Computed values

| Compound | System | Functional | Remark | Result |
|---|---|---|---|---|
| clean Si0.5Ge0.5(001)-2×1, strained to the lattice of Si (−2.0%) | reaction PH3(g) → PH2* + H* (dissociative adsorption) at the two atoms of one dimer (bare Si and bare Si), 2.36 nm² cell | r²SCAN+rVV10 | one random arrangement of the alloy | TS distance between the P and Si atoms that become bonded 2.28 Å; TS distance between the H and Si atoms that become bonded 2.03 Å; R(P-H) in the transition-state geometry, bond broken 1.58 Å; lower-bound estimate of the transition structure's imaginary frequency 913 cm-1 |
| Si(100)-(2×1):Cl with one Cl per dimer atom | reaction PH2(tBu) → PH(tBu)* + H* (opening one of the surface's Si-Si bonds; PH2(tBu) = (tert-butyl)phosphine), surface cell area 1.18 nm² | r²SCAN+rVV10 | - | P–Si separation at the saddle point for the bond that forms 2.28 Å; H–Si separation at the saddle point for the bond that forms 1.82 Å; P–H separation at the saddle point for the bond that breaks 1.57 Å; Si-Si separation in the transition state, bond broken in the reaction 3.14 Å; lower bound on the imaginary frequency along the reaction coordinate at the transition state 671 cm-1 |